Computed values

According to DFT (r2SCAN), In2SeS2 (Cc) has an ion-clamped dielectric constant (r²SCAN) of 5.76.
According to DFT (r2SCAN), Ag1 Ga1 Ge1 Se4 (I-4) has an ion-clamped dielectric constant (r²SCAN) of 7.71.
According to DFT (r2SCAN), KAgHfTe3 (P21/m) has an ion-clamped dielectric constant (r²SCAN) of 8.91.
At the DFT (r2SCAN) level, Hg1 P2 (P43212) shows an ion-clamped dielectric constant (r²SCAN) of 11.86.
At the DFT (r2SCAN) level, half-Heusler YPdSb shows an ion-clamped dielectric constant (r²SCAN) of 15.69.
At the DFT (r2SCAN) level, Cu2 Pb1 S4 Si1 (P3221) shows an ion-clamped dielectric constant (r²SCAN) of 8.06.
At the DFT (r2SCAN) level, Cd4 S3 Se1 (P-43m) shows an ion-clamped dielectric constant (r²SCAN) of 5.75.
At the DFT (r2SCAN) level, Bi1 I2 La1 O2 (P4mm) shows an ion-clamped dielectric constant (r²SCAN) of 5.85.
According to DFT (r2SCAN), olivine Mg2GeO4 has an ion-clamped dielectric constant (r²SCAN) of 3.00.
According to DFT (r2SCAN), Y2TeSe2 (Pnma) has an ion-clamped dielectric constant (r²SCAN) of 9.35.
At the DFT (r2SCAN) level, As3 In5 Se3 (Pmm2) shows an ion-clamped dielectric constant (r²SCAN) of 9.13.
At the DFT (r2SCAN) level, Cd2 Se3 Te1 Zn2 (C2) shows an ion-clamped dielectric constant (r²SCAN) of 6.86.
According to DFT (r2SCAN), K1 Sb1 Se2 (P-1) has an ion-clamped dielectric constant (r²SCAN) of 6.62.
According to DFT (r2SCAN), Cu1 Na2 Se4 Ta1 (C2/c) has an ion-clamped dielectric constant (r²SCAN) of 4.77.
At the DFT (r2SCAN) level, Ag4 Hg3 Se9 Sn2 (P1) shows an ion-clamped dielectric constant (r²SCAN) of 9.30.
According to DFT (r2SCAN), Ag1 Cd2 Ga1 Te4 (I-4) has an ion-clamped dielectric constant (r²SCAN) of 8.68.
According to DFT (r2SCAN), Nb1 O6 Sc1 Sr2 (P21/c) has an ion-clamped dielectric constant (r²SCAN) of 4.51.
According to DFT (r2SCAN), Se1 Te4 Zn5 (I-4) has an ion-clamped dielectric constant (r²SCAN) of 7.59.
According to DFT (r2SCAN), F8 O1 Sb2 (P2/c) has an ion-clamped dielectric constant (r²SCAN) of 2.34.
According to DFT (r2SCAN), zircon-type LuPO4 (I41/amd) has an ion-clamped dielectric constant (r²SCAN) of 3.17.
At the DFT (r2SCAN) level, KIn5S8 (C2/m) shows an ion-clamped dielectric constant (r²SCAN) of 6.11.
According to DFT (r2SCAN), Be4 Cd1 Te5 (I-4m2) has an ion-clamped dielectric constant (r²SCAN) of 7.10.
At the DFT (r2SCAN) level, LaGaSe2 (Pm) shows an ion-clamped dielectric constant (r²SCAN) of 11.68.
According to DFT (r2SCAN), Ag1 Rb1 S3 (C2/c) has an ion-clamped dielectric constant (r²SCAN) of 4.97.
At the DFT (r2SCAN) level, luzonite-type InGa3P4 shows an ion-clamped dielectric constant (r²SCAN) of 9.54.
At the DFT (r2SCAN) level, Ag1 Te1 Tl1 (Pnma) shows an ion-clamped dielectric constant (r²SCAN) of 14.72.
According to DFT (r2SCAN), Zn2Sn2SbP3 (C2) has an ion-clamped dielectric constant (r²SCAN) of 12.45.
According to DFT (r2SCAN), beta-In2S3 has an ion-clamped dielectric constant (r²SCAN) of 6.34. Experiment gives it an electronic permittivity of 6.5 (β, 300 K, n-type).
At the DFT (r2SCAN) level, Ge1 Sc2 Te4 (R-3m) shows an ion-clamped dielectric constant (r²SCAN) of 13.49.
According to DFT (r2SCAN), GaAl3O6 (P-1) has an ion-clamped dielectric constant (r²SCAN) of 3.15.
At the DFT (r2SCAN) level, Cd1 Cu2 Ge1 S2 Se2 (C2) shows an ion-clamped dielectric constant (r²SCAN) of 9.25.
According to DFT (r2SCAN), Cd1 P1 Sb1 Sn1 (Cc) has an ion-clamped dielectric constant (r²SCAN) of 14.46.